Calculations on C₈H₆S₂ (#14) with r2SCAN+SOC yield a valence spin splitting of 0.00 meV, a valence spin splitting coefficient α of 0.00 eV Å, a conduction spin splitting of 0.00 meV and a conduction spin splitting coefficient α of 0.00 eV Å.
Calculations on Mg₂InVO₆ (#146) with r²SCAN yield a quadrupole coupling size (V) of 2.95 MHz and a highest NQR line (V) of 0.631 MHz.
Calculations on Sr2NiRhGe2 (Ibam) with r2SCAN+rVV10 yield an absorption of a small sphere in water (400 to 700 nm) of 26 μm²/μm³ and an absorption of a small sphere in water (700 to 1350 nm) of 7.3 μm²/μm³.
With r²SCAN, we obtain for Mg3PdCu2 (P4/mmm) a states at the Fermi level of 0.32 per eV per atom.
Calculations on NpO₂Br (#11) with r2SCAN+rVV10 yield a nearest neighbours (Np–O) of 2.02 Å and a nearest neighbours (Np–Br) of 2.93 Å.
Calculations on TlAlSe2 (I4/mcm) with HSE yield a calculated band gap of 0.98 eV.
With r2SCAN+rVV10, we obtain for Mg₃GaBi₂ (#12) a field gradient Vzz (Ga) of -6.95 ×10²¹ V/m², a field gradient's asymmetry (Ga) of 0.35, a quadrupole coupling size (Ga) of 28.7 MHz, a highest NQR line (Ga) of 14.6 MHz, a field gradient Vzz (Bi) of 10.3 ×10²¹ V/m² and a field gradient's asymmetry (Bi) of 0.90.
Calculations on Sr₃EuIrO₆ (#167) with r²SCAN yield an electron density of states mass of 20 m_e, an effective density of conduction states at 300 K of 2.2e+21 per cm³, a distance to the next conduction band of its spin of 2.39 eV, a hole mass of 3.7 m_e, a hole density of states mass of 7.7 m_e and an effective density of valence states at 300 K of 5.3e+20 per cm³.